compound & space group & case & method & remark & result \\
\hline
CaYPt2 & P4/mmm & (110) surface, 9.8 Å film & r²SCAN+SOC & - & near-Fermi-level density of states (DOS, window half-width ≈ 0.2 eV) 0.477 states/eV per atom \\
BaCaCdAsBi & Cmc21 & (100) surface, 4.6 Å film & HSE06 & - & calculated smallest valence-to-conduction band gap at the same k-point 1.305 eV \\
Ca$_{2}$Pd$_{6}$Sn & P$\bar{3}$, #147 & neutral O interstitial defect, 27 atoms/cell & r2SCAN & - & maximum change in position of a host atom 0.159 Å \\
Al4PN3 & Pm-3m & - & r2SCAN & - & electron band mass 0.28 m_0 \\
In$_{2}$MnHf$_{2}$S$_{6}$ & C2/m, #12 & - & mBEEF & - & calculated band-gap energy 0.98 eV \\
Y$_{3}$SeS$_{2}$ & P$\bar{3}$m1, #164 & neutral N interstitial defect, 24-atom supercell, elemental reference states & HSE06 & doubtful: it includes the strain energy of another functional's geometry & defect formation energy -0.81 eV \\
Ta5Ru3 & P4/mmm & Hf substituting for Ta (site 3 of 3), 1 in 20 & BEEF-vdW & doubtful: it includes the strain energy of another functional's geometry & substitutional energy -0.57 eV \\
Zn$_{3}$Si$_{3}$WO$_{12}$ & R3, #146 & Li substituting for Zn, 1 in every 6 substituted & PBEsol & - & net spin magnetic moment per cell 1 μB; highest spin moment of any atom 0.231 μB \\
Ti3AlO & Cmcm & - & r2SCAN & - & crystallographic density D$_{x}$ 4.509 g/cc; average distance from each atom to its closest neighbor 2.214 Å; lattice parameter a 3.026 Å; b-axis lattice constant 10.69 Å; lattice parameter c 8.496 Å; mean separation ⟨d⟩ between aluminum and its 11 closest neighbors 2.808 Å \\
Pd$_{2}$AuSn$_{4}$ & R$\bar{3}$m, #166 & neutral antisite Au on the Pd sublattice, 28 atoms/cell & r2SCAN & - & average nearest-neighbor outward relaxation at the defect site 0.060 Å; maximum change in position of a host atom 0.077 Å \\
La3As2S & P-3m1 & - & PBEsol & - & E$_{form}$ -1.79 eV atom⁻¹ \\
ScMnFe$_{4}$ & F$\bar{4}$3m, #216 & neutral antisite Fe on the Mn sublattice, 24-atom supercell, elemental reference states & r²SCAN+rVV10 & - & defect formation energy -0.04 eV \\